A neutral Te monovacancy in NiS2Te (R-3m, #166) (28-atom cell, from the pure elements) was studied in HSE06 (remark: doubtful: it includes the strain energy of another functional's geometry), where its defect formation energy equals -1.2 eV.

Within LDA, a 2D slab of OTl2 (R-3m, #166) (4 layers) is found to have a cleavage energy of 0.3 J/m².

Within r2SCAN, Au substituting for Ge in Cu2Sb-type MnAlGe (P4/nmm) (1 in 8) (remark: doubtful) is found to have a substitution energy of 0.1 eV.

Within LDA, the (110) surface of HfAuCuZn (F-43m) (8.9 Å film) (remark: doubtful: it includes the strain energy of another functional's geometry) is found to have a surface energy of 2.2 J/m².

Co5FeNi6 (Immm, #71) was studied in PBEsol, where its volume equals 10 Å³ per atom.

Within HSE12s, a 2D slab of PtSe2 (R-3m, #166) (5 layers) is found to have an ionization potential of 5.3 eV.

A substitutional As impurity at the Se site (site 2 of 2) in S4Se2Ti3 (P3m1, #156) (1 in 8) was studied in SG4, where its density of states within about 0.4 eV of the Fermi level equals 0.305 states/eV per atom.

Within PBEsol, a substitutional Ta impurity at the Hf site (6-fold site) in Ti2Ni-type Hf2Rh (1 in 16) is found to have a density of states within about 0.4 eV of the Fermi level of 0.966 states/eV per atom.

A substitutional Mo impurity at the vanadium site in B2Rh5Sc2V (P4/mbm, #127) (1 in 4) was studied in PBEsol, where its density of states within about 0.4 eV of the Fermi level equals 0.612 states/eV per atom, its spin polarisation near the Fermi level equals 25.12 %, its net spin moment of the cell equals 3.607 μB and its largest spin moment on one atom equals 1.110 μB.

Cu2La3Ni7 (C2/m, #12) was studied in PBEsol, where its density of states within about 0.4 eV of the Fermi level equals 0.657 states/eV per atom.

Within r2SCAN, the (110) surface of YbCeSe3 (Cmcm) (3.8 Å film) (remark: 4f levels left out) is found to have an ionization potential of 5.9 eV.

Within SevenNet-0 (machine-learned potential), a neutral O monovacancy in C3O2Zr6 (C2/m, #12) (33-atom cell, from the pure elements) is found to have a defect formation energy of 5.0 eV.